formula & space group & theory & remark & enthalpy of mixing ΔH$_{mix}$ from the Imm2 end members InGa$_{2}$N$_{2}$As and InGa$_{2}$N$_{2}$Sb [meV atom⁻¹] \\
\hline
Ga$_{4}$In$_{2}$N$_{4}$SbAs & C2 & optB88-vdW & doubtful: it includes the strain energy of another functional's geometry & 1.611 \\